Calculated properties

With r2SCAN+rVV10, we obtain for CF3C(OH)=CHC(O)CF3 adsorbed on the bare Ta(110) surface (intact molecule, surface coverage 0.81 nm^-2) a shortest O(adsorbate)-Ta(surface) bond length of 2.10 Å, a shortest C(adsorbate)-Ta(surface) bond length of 2.20 Å, a largest C-O bond length change, adsorbed minus free molecule of 0.188 Å, a largest C-C bond length change, adsorbed minus free molecule of 0.149 Å and a largest O-H bond length change, adsorbed minus free molecule of -0.035 Å.